Calculated properties

According to DFT (r2SCAN), Ti-doped t-HfO2 (P42/nmc, 6.25% Ti on cation sites) (clamped to the polar phase's (111) plane at -2% biaxial strain, in its own lowest orientation, one quasi-random Hf30Ti2O64 cell) (remark: not checked against measurements; the tetragonal cell is distorted, and is tetragonal only on average) has a shortest edge of the pseudocubic cell of 5.092 Å, a middle edge of the pseudocubic cell of 5.098 Å and a longest edge of the pseudocubic cell of 5.278 Å.
According to DFT (r2SCAN), t-ZrO2:Al (P42/nmc) with 6.25% Al on the cation sublattice and 1.56% charge-compensating V_O on the O sublattice (clamped to the polar phase's (111) plane at +3% biaxial strain, in its own lowest orientation, one quasi-random Zr30Al2O63 cell) (remark: not checked against measurements; the tetragonal cell is distorted, and is tetragonal only on average) has a shortest edge of the pseudocubic cell of 5.120 Å, a middle edge of the pseudocubic cell of 5.137 Å and a longest edge of the pseudocubic cell of 5.271 Å.
At the DFT (LDA) level, tetragonal (P42/nmc) ZrO2 with S on 6.25% of the anion sites (stress-free, Zr32O60S4 cell) (remark: not checked against measurements; the tetragonal cell is distorted, and is tetragonal only on average) shows a shortest edge of the pseudocubic cell of 5.117 Å, a middle edge of the pseudocubic cell of 5.135 Å and a longest edge of the pseudocubic cell of 5.240 Å.
At the DFT (LDA) level, the polar Pca2₁ phase of ZrO2 with 6.25 cat.% Ge (clamped to the polar phase's (111) plane at +2% biaxial strain, in its own lowest orientation, one quasi-random Zr30Ge2O64 cell) (remark: not checked against measurements; the best-oriented polar phase is strongly distorted) shows a shortest edge of the pseudocubic cell of 5.029 Å, a middle edge of the pseudocubic cell of 5.038 Å and a longest edge of the pseudocubic cell of 5.277 Å.
According to DFT (r2SCAN), the non-polar Pbcn phase of HfO2 with 6.25% of the cations replaced by Si (clamped to the polar phase's (001) plane at +3% biaxial strain, in its own lowest orientation, one quasi-random Hf30Si2O64 cell) (remark: not checked against measurements) has a shortest edge of the pseudocubic cell of 4.948 Å, a middle edge of the pseudocubic cell of 5.147 Å and a longest edge of the pseudocubic cell of 5.457 Å.
At the r2SCAN+rVV10 level, Hf0.5Zr0.5O2 (polar orthorhombic Pca2₁) doped with Al on 6.25% of the cation sublattice and charge-balanced by vacancies on 1.56% of O sites (clamped to the polar phase's (111) plane at 0% biaxial strain, in its own lowest orientation, one quasi-random Hf15Zr15Al2O63 cell) (remark: not checked against measurements) shows a shortest edge of the pseudocubic cell of 5.022 Å, a middle edge of the pseudocubic cell of 5.043 Å and a longest edge of the pseudocubic cell of 5.244 Å.
According to DFT (LDA), tetragonal (P42/nmc) ZrO2 with Gd on 12.5% of the cation sites and compensating vacancies on 3.12% of the O sites (clamped to the polar phase's (111) plane at +2% biaxial strain, in its own lowest orientation, one quasi-random Zr28Gd4O62 cell) (remark: not checked against measurements; the tetragonal cell is distorted, and is tetragonal only on average) has a shortest edge of the pseudocubic cell of 5.129 Å, a middle edge of the pseudocubic cell of 5.137 Å and a longest edge of the pseudocubic cell of 5.153 Å.
At the r2SCAN+rVV10 level, HfO2 (Pbcn, SG 60) with boron at 12.5% of cation sites, charge neutrality being kept by oxygen vacancies at 3.12% of oxygen sites (stress-free, one quasi-random Hf28B4O62 cell) (remark: not checked against measurements) shows a shortest edge of the pseudocubic cell of 4.862 Å, a middle edge of the pseudocubic cell of 5.143 Å and a longest edge of the pseudocubic cell of 5.705 Å.
According to DFT (LDA), Sn:HfO2 in the antipolar Pbca phase, 18.8 cation% Sn (stress-free, one quasi-random Hf26Sn6O64 cell) (remark: not checked against measurements) has a shortest edge of the pseudocubic cell of 4.954 Å, a middle edge of the pseudocubic cell of 5.007 Å and a longest edge of the pseudocubic cell of 5.174 Å.
According to DFT (LDA), zirconium-doped HfO2 in the monoclinic P21/c structure (25% of cation sites, layer-by-layer filling of adjoining cation planes perpendicular to the ferroelectric phase's a axis) (stress-free, Hf24Zr8O64 cell) has a shortest edge of the pseudocubic cell of 5.057 Å, a middle edge of the pseudocubic cell of 5.152 Å and a longest edge of the pseudocubic cell of 5.220 Å.
According to r2SCAN+rVV10, Ce:ZrO2 in the antipolar Pbca phase, 18.8 cation% Ce (stress-free, one quasi-random Zr26Ce6O64 cell) has a shortest edge of the pseudocubic cell of 5.126 Å, a middle edge of the pseudocubic cell of 5.162 Å and a longest edge of the pseudocubic cell of 5.307 Å.
According to r2SCAN+rVV10, Mg-doped m-Hf0.5Zr0.5O2 (P21/c), 6.25 cat% Mg, with 3.12% compensating O vacancies (stress-free, one quasi-random Hf15Zr15Mg2O62 cell) (remark: not checked against measurements) has a shortest edge of the pseudocubic cell of 5.124 Å, a middle edge of the pseudocubic cell of 5.163 Å and a longest edge of the pseudocubic cell of 5.291 Å.
At the DFT (LDA) level, yttrium–cerium co-doped tetragonal HfO2 (P42/nmc), on 6.25% and 3.12% of cation sites respectively, with 1.56% of O sites vacant as compensation (stress-free, one quasi-random Hf29Y2CeO63 cell) shows a shortest edge of the pseudocubic cell of 5.039 Å, a middle edge of the pseudocubic cell of 5.052 Å and a longest edge of the pseudocubic cell of 5.091 Å.
According to DFT (PBEsol), Ba/Mo co-doped tetragonal HfO2 (P42/nmc) with 6.25% Ba and 6.25% Mo on the cation sites (stress-free, one quasi-random Hf28Ba2Mo2O64 cell) (remark: not checked against measurements; the tetragonal cell is distorted, and is tetragonal only on average) has a shortest edge of the pseudocubic cell of 5.113 Å, a middle edge of the pseudocubic cell of 5.139 Å and a longest edge of the pseudocubic cell of 5.201 Å.
According to r2SCAN+rVV10, Ti-doped t-ZrO2 (P42/nmc, 12.5% Ti on cation sites) (clamped to the polar phase's (111) plane at -2% biaxial strain, in its own lowest orientation, one quasi-random Zr28Ti4O64 cell) (remark: not checked against measurements; the tetragonal cell is distorted, and is tetragonal only on average) has a shortest edge of the pseudocubic cell of 5.046 Å, a middle edge of the pseudocubic cell of 5.055 Å and a longest edge of the pseudocubic cell of 5.219 Å.
According to DFT (r2SCAN), t-Hf0.5Zr0.5O2:Mg (P42/nmc) with 3.12% Mg on the cation sublattice and 1.56% charge-compensating V_O on the O sublattice (clamped to the polar phase's (111) plane at 0% biaxial strain, in its own lowest orientation, one quasi-random Zr16Hf15MgO63 cell) (remark: not checked against measurements) has a shortest edge of the pseudocubic cell of 5.079 Å, a middle edge of the pseudocubic cell of 5.084 Å and a longest edge of the pseudocubic cell of 5.206 Å.
At the DFT (r2SCAN) level, orthorhombic antipolar ZrO2 (space group No. 61, Pbca) containing barium on 3.12% of its cation sites and charge-balancing oxygen vacancies on 1.56% of its O sites (stress-free, one quasi-random Zr31BaO63 cell) (remark: not checked against measurements) shows a shortest edge of the pseudocubic cell of 5.050 Å, a middle edge of the pseudocubic cell of 5.132 Å and a longest edge of the pseudocubic cell of 5.294 Å.
At the DFT (PBEsol) level, HfO2 in the tetragonal P42/nmc structure with La replacing 3.12% of the cations and F replacing 1.56% of the anions (stress-free, one quasi-random Hf31LaO63F cell) (remark: not checked against measurements) shows a shortest edge of the pseudocubic cell of 5.078 Å, a middle edge of the pseudocubic cell of 5.081 Å and a longest edge of the pseudocubic cell of 5.183 Å.
At the DFT (r2SCAN) level, tetragonal (P42/nmc) HfO2 with Nb on 12.5% of the cation sites and N on 6.25% of the anion sites (stress-free, one quasi-random Hf28Nb4O60N4 cell) (remark: not checked against measurements) shows a shortest edge of the pseudocubic cell of 5.057 Å, a middle edge of the pseudocubic cell of 5.066 Å and a longest edge of the pseudocubic cell of 5.228 Å.
At the r2SCAN+rVV10 level, antipolar orthorhombic (Pbca) ZrO2 with Y on 3.12% of the cation sites and F on 1.56% of the anion sites (stress-free, one quasi-random Zr31YO63F cell) (remark: not checked against measurements) shows a shortest edge of the pseudocubic cell of 5.042 Å, a middle edge of the pseudocubic cell of 5.096 Å and a longest edge of the pseudocubic cell of 5.267 Å.
According to DFT (r2SCAN), the P21/c phase of Hf0.5Zr0.5O2 (clamped to the polar phase's (011) plane at 0% biaxial strain, in its own lowest orientation, one quasi-random Hf16Zr16O64 cell) (remark: not checked against measurements) has a shortest edge of the pseudocubic cell of 5.109 Å, a middle edge of the pseudocubic cell of 5.267 Å and a longest edge of the pseudocubic cell of 5.418 Å.
According to DFT (LDA), Fe-doped m-Hf0.5Zr0.5O2 (P21/c), 12.5 cat% Fe, with 3.12% compensating O vacancies (stress-free, one quasi-random Hf14Zr14Fe4O62 cell) (remark: not checked against measurements) has a shortest edge of the pseudocubic cell of 5.058 Å, a middle edge of the pseudocubic cell of 5.120 Å and a longest edge of the pseudocubic cell of 5.236 Å.
At the r2SCAN+rVV10 level, antipolar orthorhombic ZrO2 (space group Pbca) in which yttrium and titanium substitute for 12.5% and 6.25% of the cations, respectively, and 3.12% of the oxygen sites are left empty to compensate (stress-free, one quasi-random Zr26Y4Ti2O62 cell) (remark: not checked against measurements) shows a shortest edge of the pseudocubic cell of 5.066 Å, a middle edge of the pseudocubic cell of 5.126 Å and a longest edge of the pseudocubic cell of 5.261 Å.
At the DFT (PBEsol) level, non-polar orthorhombic (Pbcn) HfO2 (clamped to the polar phase's (001) plane at -1% biaxial strain, in its own lowest orientation) (remark: not checked against measurements) shows a shortest edge of the pseudocubic cell of 4.968 Å, a middle edge of the pseudocubic cell of 5.176 Å and a longest edge of the pseudocubic cell of 5.674 Å.
At the DFT (PBEsol) level, antipolar orthorhombic (Pbca) ZrO2 where Si occupies 3.12% of the cation sites and uncompensated vacancies occupy 3.12% of the O sites (stress-free, one quasi-random Zr31SiO62 cell) (remark: not checked against measurements) shows a shortest edge of the pseudocubic cell of 5.007 Å, a middle edge of the pseudocubic cell of 5.079 Å and a longest edge of the pseudocubic cell of 5.248 Å.
According to DFT (r2SCAN), t-HfO2:Al (P42/nmc) with 12.5% Al on the cation sublattice and 3.12% charge-compensating V_O on the O sublattice (clamped to the polar phase's (001) plane at -2% biaxial strain, in its own lowest orientation, one quasi-random Hf28Al4O62 cell) (remark: not checked against measurements; the tetragonal cell is distorted, and is tetragonal only on average) has a shortest edge of the pseudocubic cell of 4.883 Å, a middle edge of the pseudocubic cell of 5.172 Å and a longest edge of the pseudocubic cell of 5.246 Å.
At the r2SCAN+rVV10 level, monoclinic (P21/c) ZrO2 with Cd on 3.12% of the cation sites and compensating vacancies on 1.56% of the O sites (stress-free, one quasi-random Zr31CdO63 cell) (remark: not checked against measurements) shows a shortest edge of the pseudocubic cell of 5.138 Å, a middle edge of the pseudocubic cell of 5.231 Å and a longest edge of the pseudocubic cell of 5.304 Å.
At the DFT (r2SCAN) level, antipolar orthorhombic (Pbca) Hf0.5Zr0.5O2 with Sr on 9.38% of the cation sites and compensating vacancies on 4.69% of the O sites (stress-free, one quasi-random Zr15Hf14Sr3O61 cell) (remark: not checked against measurements) shows a shortest edge of the pseudocubic cell of 5.064 Å, a middle edge of the pseudocubic cell of 5.169 Å and a longest edge of the pseudocubic cell of 5.289 Å.
According to DFT (LDA), HfO2 in the monoclinic P21/c structure, Al content 6.25% of cation sites, oxygen-vacancy content 1.56% compensating and 1.56% uncompensated, per oxygen site (stress-free, one quasi-random Hf30Al2O62 cell) (remark: not checked against measurements) has a shortest edge of the pseudocubic cell of 5.042 Å, a middle edge of the pseudocubic cell of 5.098 Å and a longest edge of the pseudocubic cell of 5.208 Å.
According to r2SCAN+rVV10, antipolar o-Hf0.5Zr0.5O2 (Pbca) with 12.5% of cation sites occupied by Y and 12.5% by Nb (stress-free, one quasi-random Hf12Zr12Y4Nb4O64 cell) (remark: not checked against measurements) has a shortest edge of the pseudocubic cell of 5.028 Å, a middle edge of the pseudocubic cell of 5.087 Å and a longest edge of the pseudocubic cell of 5.248 Å.
At the DFT (LDA) level, orthorhombic antipolar Hf0.5Zr0.5O2 (space group No. 61, Pbca) containing yttrium on 6.25% of its cation sites and charge-balancing oxygen vacancies on 1.56% of its O sites (clamped to the polar phase's (111) plane at -3% biaxial strain, in its own lowest orientation, one quasi-random Hf15Zr15Y2O63 cell) (remark: not checked against measurements) shows a shortest edge of the pseudocubic cell of 4.933 Å, a middle edge of the pseudocubic cell of 4.991 Å and a longest edge of the pseudocubic cell of 5.145 Å.
At the DFT (LDA) level, m-phase Hf0.5Zr0.5O2 (P21/c) with a titanium content of 6.25% of all cations (clamped to the polar phase's (001) plane at +3% biaxial strain, in its own lowest orientation, one quasi-random Hf15Zr15Ti2O64 cell) (remark: not checked against measurements) shows a shortest edge of the pseudocubic cell of 5.031 Å, a middle edge of the pseudocubic cell of 5.125 Å and a longest edge of the pseudocubic cell of 5.341 Å.